DFT results

Task: estimate the r²SCAN (on a learned potential's structures, which DFT didn't relax again where its forces were small, with any size correction from that potential's own relaxations) result for alpha-Li2O (ion: Li, by: vacancy, directions: 1).
Answer: migration barrier for Li by vacancies along the easiest path 0.26 eV